Simulation summary

When orthorhombic KLiPdSb₂ (Cmcm) is calculated with DFT-r2SCAN, the electronic permittivity is 22.06.
When tetragonal SrRu₂P₂ (I4/mmm) is calculated with DFT-r2SCAN, the volume is 18.4 Å³/atom.
When orthorhombic CaInN (Cmcm) is calculated with r²SCAN+rVV10, the spin polarisation of the current, negative for the minority spin is 0.0 %, the root-mean-square Fermi velocity is 7.37 10⁵ m/s, the lowest plasma frequency of any direction is 0.70 eV, the resistivity times mean free path is 122.1 10⁻¹⁶ Ω m², the resistivity times mean free path, along the best axis is 50.1 10⁻¹⁶ Ω m² and the resistivity times mean free path, along the worst axis is 465.9 10⁻¹⁶ Ω m².
When monoclinic InCl₃ (C2/m) is calculated with optB86b-vdW, the net magnetic moment is 0.00 μB/atom.